compound & space group & case & functional & remark & result \\
\hline
CaCd2Sb2(0001) (P-3m1)/MoTe2(0001) (P63/mmc) interface & - & - & r²SCAN+rVV10 with HSE06 band edges & - & valence offset (film less substrate) 1.20 eV; conduction offset (film less substrate) 0.574 eV \\
Mo(110) (Im-3m)/Cu2O(110) (Pn-3m) interface & - & - & r²SCAN+rVV10 with HSE06 band edges & this method failed a lab check: a barrier's change between two metals on one substrate & electron barrier 0.909 eV; hole barrier 1.04 eV \\
Sb2Te3(0001) (R-3m)/RaF2(111) (Fm-3m) interface & - & - & r²SCAN+rVV10 with HSE06 band edges & - & valence offset (film less substrate) 3.86 eV; conduction offset (film less substrate) -3.73 eV \\
WSeS/MoxW1−xS2 (x = 0.5) vdW heterojunction & - & - & r²SCAN+rVV10 with HSE06 band edges & this method failed a lab check: barrier for holes & hole barrier from the lower sheet into the upper -0.145 eV \\
MgAl2O4(111) (Fd-3m)/Ca3Ti2O7(110) (Cmc21) interface & - & - & r²SCAN+rVV10 with HSE06 band edges & - & valence offset (film less substrate) 1.80 eV; conduction offset (film less substrate) 5.04 eV \\
In0.4375Al0.5625As/AlAs0.6875P0.3125 on GaAs(001) & - & - & HSE06 with spin–orbit coupling & - & electron barrier from the first layer into the second -0.240 eV; hole barrier from the first layer into the second 0.501 eV; calculated first layer's gap 1.67 eV; calculated second layer's gap 1.93 eV \\
film of TaNi2(110) (I4/mmm) on SrZnF4(001) (I41/a) & - & - & r²SCAN+rVV10 & - & shortest distance across 1.98 Å; interface dipole 0.576 eV \\
Ge(110) with a ReSi overlayer & - & - & r²SCAN with HSE06 band edges & - & electron barrier 0.543 eV; hole barrier 0.110 eV \\
ZnTe(100) (F-43m)/Cu2HgSiTe4(001) (I-42m) interface & - & - & r²SCAN+rVV10 with HSE06 band edges & - & valence offset (film less substrate) 0.245 eV; conduction offset (film less substrate) 1.59 eV \\
Pm-3m SrZrO3(100) on Pm-3m RbMnF3(100) & - & - & r²SCAN+rVV10 & - & work of separation 1.93 J/m²; shortest distance across 1.99 Å; interface dipole -0.889 eV \\
RbH(100) (Fm-3m)/SrS(100) (Fm-3m) interface & - & - & r²SCAN+rVV10 with HSE06 band edges & - & valence offset (film less substrate) -0.726 eV; conduction offset (film less substrate) -0.241 eV \\
film of NbP(103) (I41md) on BeSe(110) (F-43m) & - & - & r²SCAN+rVV10 & - & shortest distance across 2.14 Å; interface dipole 0.263 eV \\
SrTl(110) (Pm-3m)/Zn2PN3(100) (Cmc21) interface, coincidence cell 2 & - & - & r²SCAN+rVV10 with HSE06 band edges & this method failed a lab check: a barrier's change between two metals on one substrate & electron barrier 2.23 eV; hole barrier 1.98 eV \\
Fm-3m K2Te(111) on R-3c Al6Ge5(10-11) & - & - & r²SCAN+rVV10 & - & shortest distance across 2.69 Å; interface dipole -2.60 eV \\
film of Pt(111) (Fm-3m) on Ca2Sn(100) (Pnma) & - & - & r²SCAN+rVV10 & this method failed a lab check: work of separation & work of separation 2.53 J/m² \\
film of ScF3(100) (Pm-3m) on DyCl3(001) (Cmcm) & - & - & r²SCAN+rVV10 & - & work of separation 0.747 J/m²; shortest distance across 2.18 Å; interface dipole -0.0655 eV \\
I23 Bi12SiO20(100) on F-43m GaN(100) & - & - & r²SCAN+rVV10 & - & work of separation 2.86 J/m²; shortest distance across 1.84 Å; interface dipole -3.77 eV \\
I4/mmm K2HgO2(110) on R-3m Sr3P2O8(01-12), fit 2 & - & - & r²SCAN+rVV10 with HSE06 band edges & - & valence offset (film less substrate) 1.43 eV; conduction offset (film less substrate) -2.81 eV \\
Y2Ga7 (10-10) surface & P-3m1 & - & r²SCAN & - & surface energy 0.77 J/m² \\
zinc blende Sn0.5Ge0.5 & - & partner: Zn(0001), face: (1 1 0) & a learned potential, on a structure that it relaxed and DFT didn't & - & work of adhesion to Zn(0001) by a learned potential, on a structure that it relaxed and DFT didn't 1.00 J/m²; wetting ratio with Zn(0001) by a learned potential, on a structure that it relaxed and DFT didn't 0.83; energy of the interface with Zn(0001) by a learned potential, on a structure that it relaxed and DFT didn't 0.61 J/m² \\
Fd-3m NdPt2(100) on I-42m Cu2ZnGeS4(001) & - & - & r²SCAN+rVV10 with HSE06 band edges & this method failed a lab check: a barrier's change between two metals on one substrate; 4f levels left out & electron barrier 0.333 eV; hole barrier 1.33 eV \\
R-3c AlF3(01-12) on P212121 Ag2GeO3(010), fit 2 & - & - & r²SCAN+rVV10 & - & work of separation 1.03 J/m²; shortest distance across 1.80 Å; interface dipole 1.47 eV \\
Zr3W on amorphous SiO2 & - & - & r²SCAN & a learned potential made the glass & effective work function 3.58 eV; work function of the parted electrode 3.32 eV; unrelaxed work of separation 3.00 J/m² \\
film of Cs2S(001) (Pnma) on AgGaS2(110) (I-42d) & - & - & r²SCAN+rVV10 & - & work of separation 0.697 J/m²; shortest distance across 2.20 Å; interface dipole -2.80 eV \\
FeCo4Ni7 & P-1 & - & r²SCAN & - & calculated band gap 0.00 eV \\
pentatitanium trisilicide (Ti5Si3) & P63/mcm & partner: Cu(001) & r²SCAN+rVV10 & - & work of adhesion to Cu(001) by r2SCAN+rVV10 3.78 J/m²; wetting ratio with Cu(001) by r2SCAN+rVV10 0.924 \\
HoTl(110) (Pm-3m)/SrV2O6(101) (Pnma) interface & - & - & r²SCAN+rVV10 with HSE06 band edges & this method failed a lab check: a barrier's change between two metals on one substrate; 4f levels left out & electron barrier 0.437 eV; hole barrier 3.77 eV \\
film of Mo5Si3(100) (I4/mcm) on NiTiO3(10-11) (R-3) & - & - & r²SCAN+rVV10 & - & shortest distance across 1.75 Å; interface dipole 0.407 eV \\
film of K3OI(100) (Pm-3m) on HfO2(110) (Fm-3m) & - & - & r²SCAN+rVV10 & - & work of separation 1.74 J/m²; shortest distance across 2.03 Å; interface dipole -3.58 eV \\
SrN2O6(100) (Pa-3)/BaTiO3(100) (Amm2) interface & - & - & r²SCAN+rVV10 with HSE06 band edges & - & valence offset (film less substrate) -1.03 eV; conduction offset (film less substrate) 1.23 eV \\
film of ZrO2(110) (Pca21) on MgWO4(110) (P2/c) & - & - & r²SCAN+rVV10 & - & work of separation 3.05 J/m²; shortest distance across 1.95 Å; interface dipole -0.973 eV \\
film of Pd(100) (Fm-3m) on W2B(001) (I4/mcm) & - & - & r²SCAN+rVV10 & - & work of separation 5.89 J/m²; shortest distance across 2.59 Å; contact potential -0.000470 eV \\